Computed values

crystal  symmetry  theory  result
Mg₂Pd₃Zn₂  No. 65  r²SCAN  average volume of magnesium atoms by Bader partitioning 5.5 Å³; average volume of palladium atoms by Bader partitioning 22.8 Å³; average volume of zinc atoms by Bader partitioning 14.6 Å³
Sc₄RhZnGa₂  No. 166  r²SCAN  average volume of scandium atoms by Bader partitioning 11.5 Å³; average volume of rhodium atoms by Bader partitioning 26.9 Å³; average volume of zinc atoms by Bader partitioning 22.3 Å³; average volume of gallium atoms by Bader partitioning 24.5 Å³
MnPd4Au3  I4/mmm  r²SCAN  average volume of manganese atoms by Bader partitioning 10.8 Å³; average volume of palladium atoms by Bader partitioning 15.7 Å³; average volume of gold atoms by Bader partitioning 17.7 Å³
KTlGeF₆  No. 149  r²SCAN  average volume of potassium atoms by Bader partitioning 19.8 Å³; average volume of thallium atoms by Bader partitioning 33.6 Å³; average volume of germanium atoms by Bader partitioning 5.5 Å³; average volume of fluorine atoms by Bader partitioning 16.6 Å³
RuRh₅Pd₂  No. 139  r²SCAN  average volume of ruthenium atoms by Bader partitioning 13.2 Å³; average volume of rhodium atoms by Bader partitioning 13.9 Å³; average volume of palladium atoms by Bader partitioning 14.6 Å³
C17H13FO4S  P-1  r2SCAN+rVV10  average volume of carbon atoms by Bader partitioning 9.3 Å³; average volume of hydrogen atoms by Bader partitioning 6.2 Å³; average volume of oxygen atoms by Bader partitioning 15.2 Å³; average volume of sulfur atoms by Bader partitioning 15.6 Å³; average volume of fluorine atoms by Bader partitioning 16.1 Å³
Ta₂MoSeS₅  No. 8  r2SCAN+rVV10  average volume of tantalum atoms by Bader partitioning 12.5 Å³; average volume of molybdenum atoms by Bader partitioning 13.3 Å³; average volume of selenium atoms by Bader partitioning 24.6 Å³; average volume of sulfur atoms by Bader partitioning 22.4 Å³
BaLaGa₃O₇  No. 35  r²SCAN  average volume of barium atoms by Bader partitioning 24.0 Å³; average volume of lanthanum atoms by Bader partitioning 19.2 Å³; average volume of gallium atoms by Bader partitioning 9.0 Å³; average volume of oxygen atoms by Bader partitioning 15.8 Å³
SrCaZn₁₀  No. 47  r²SCAN  average volume of strontium atoms by Bader partitioning 18.6 Å³; average volume of calcium atoms by Bader partitioning 14.3 Å³; average volume of zinc atoms by Bader partitioning 17.9 Å³
Sc₄RhIn₁₂  No. 229  r²SCAN  average volume of scandium atoms by Bader partitioning 14.0 Å³; average volume of rhodium atoms by Bader partitioning 21.1 Å³; average volume of indium atoms by Bader partitioning 25.5 Å³
CaIr₄Si₂  No. 136  r²SCAN  average volume of calcium atoms by Bader partitioning 12.2 Å³; average volume of iridium atoms by Bader partitioning 19.0 Å³; average volume of silicon atoms by Bader partitioning 10.9 Å³
Zn₄V₂O₉  No. 4  r²SCAN  average volume of zinc atoms by Bader partitioning 10.0 Å³; average volume of vanadium atoms by Bader partitioning 7.2 Å³; average volume of oxygen atoms by Bader partitioning 14.0 Å³
Zr₃NiPt₂Zn₃  No. 189  r²SCAN  average volume of zirconium atoms by Bader partitioning 13.8 Å³; average volume of nickel atoms by Bader partitioning 15.8 Å³; average volume of platinum atoms by Bader partitioning 24.4 Å³; average volume of zinc atoms by Bader partitioning 15.0 Å³
C₂₄H₄₄Cu₂O₁₀  No. 2  r2SCAN+rVV10  average volume of copper atoms by Bader partitioning 9.1 Å³; average volume of hydrogen atoms by Bader partitioning 7.2 Å³; average volume of carbon atoms by Bader partitioning 8.0 Å³; average volume of oxygen atoms by Bader partitioning 14.6 Å³
LaPd₆Au₅  No. 71  r²SCAN  average volume of lanthanum atoms by Bader partitioning 17.5 Å³; average volume of palladium atoms by Bader partitioning 16.2 Å³; average volume of gold atoms by Bader partitioning 18.5 Å³
SrCoF₆  No. 148  r2SCAN+U  average volume of strontium atoms by Bader partitioning 17.7 Å³; average volume of cobalt atoms by Bader partitioning 6.1 Å³; average volume of fluorine atoms by Bader partitioning 14.3 Å³
Ca₃MgAg₂  No. 123  r²SCAN  average volume of calcium atoms by Bader partitioning 16.2 Å³; average volume of magnesium atoms by Bader partitioning 40.6 Å³; average volume of silver atoms by Bader partitioning 36.8 Å³
Hf3NiIr2Zn2Al  Amm2  r²SCAN  average volume of hafnium atoms by Bader partitioning 13.3 Å³; average volume of nickel atoms by Bader partitioning 18.6 Å³; average volume of iridium atoms by Bader partitioning 24.9 Å³; average volume of zinc atoms by Bader partitioning 14.6 Å³; average volume of aluminum atoms by Bader partitioning 8.4 Å³
Y₆Pt₂In  No. 71  r²SCAN  average volume of yttrium atoms by Bader partitioning 21.4 Å³; average volume of platinum atoms by Bader partitioning 34.5 Å³; average volume of indium atoms by Bader partitioning 45.3 Å³
Y3ScAu2  Pmc21  r²SCAN  average volume of yttrium atoms by Bader partitioning 17.9 Å³; average volume of scandium atoms by Bader partitioning 15.2 Å³; average volume of gold atoms by Bader partitioning 41.1 Å³
Sc6Sb5As  C2/m  r²SCAN  average volume of scandium atoms by Bader partitioning 12.1 Å³; average volume of antimony atoms by Bader partitioning 37.9 Å³; average volume of arsenic atoms by Bader partitioning 33.0 Å³
Sr₂Pt₃AuGe₄  No. 115  r²SCAN  average volume of strontium atoms by Bader partitioning 17.8 Å³; average volume of platinum atoms by Bader partitioning 24.7 Å³; average volume of gold atoms by Bader partitioning 23.1 Å³; average volume of germanium atoms by Bader partitioning 17.0 Å³
Mg₇Ag₁₂Ga  No. 160  r²SCAN  average volume of magnesium atoms by Bader partitioning 6.2 Å³; average volume of silver atoms by Bader partitioning 24.3 Å³; average volume of gallium atoms by Bader partitioning 17.7 Å³
La₂HfPt₃Ge₄  No. 115  r²SCAN  average volume of lanthanum atoms by Bader partitioning 21.5 Å³; average volume of hafnium atoms by Bader partitioning 15.4 Å³; average volume of platinum atoms by Bader partitioning 24.1 Å³; average volume of germanium atoms by Bader partitioning 17.9 Å³
CsBaFe₂Br₈  No. 1  r2SCAN+U+rVV10  average volume of cesium atoms by Bader partitioning 40.0 Å³; average volume of barium atoms by Bader partitioning 27.4 Å³; average volume of iron atoms by Bader partitioning 13.3 Å³; average volume of bromine atoms by Bader partitioning 40.6 Å³
Ba₃Sb₂(PO₄)₄  No. 15  r²SCAN  average volume of barium atoms by Bader partitioning 24.2 Å³; average volume of antimony atoms by Bader partitioning 19.2 Å³; average volume of phosphorus atoms by Bader partitioning 2.8 Å³; average volume of oxygen atoms by Bader partitioning 15.7 Å³
Li₆CoFe(CO₃)₂(PO₄)₂  No. 6  r2SCAN+U  average volume of lithium atoms by Bader partitioning 3.4 Å³; average volume of cobalt atoms by Bader partitioning 9.6 Å³; average volume of iron atoms by Bader partitioning 9.8 Å³; average volume of carbon atoms by Bader partitioning 3.3 Å³; average volume of phosphorus atoms by Bader partitioning 2.7 Å³; average volume of oxygen atoms by Bader partitioning 15.1 Å³
Tl₂CrCl₅  No. 123  r2SCAN+U+rVV10  average volume of thallium atoms by Bader partitioning 31.0 Å³; average volume of chromium atoms by Bader partitioning 8.9 Å³; average volume of chlorine atoms by Bader partitioning 27.8 Å³
FeCr₂Se₄  No. 12  r²SCAN  average volume of iron atoms by Bader partitioning 11.6 Å³; average volume of chromium atoms by Bader partitioning 10.5 Å³; average volume of selenium atoms by Bader partitioning 25.8 Å³
Y₆Rh₂Ag  No. 71  r²SCAN  average volume of yttrium atoms by Bader partitioning 21.5 Å³; average volume of rhodium atoms by Bader partitioning 31.6 Å³; average volume of silver atoms by Bader partitioning 39.5 Å³
MgAg4Ga4  C2/m  r²SCAN  average volume of magnesium atoms by Bader partitioning 6.1 Å³; average volume of silver atoms by Bader partitioning 20.7 Å³; average volume of gallium atoms by Bader partitioning 17.8 Å³
Nb₃Te₅  No. 1  r2SCAN+rVV10  average volume of niobium atoms by Bader partitioning 16.2 Å³; average volume of tellurium atoms by Bader partitioning 31.4 Å³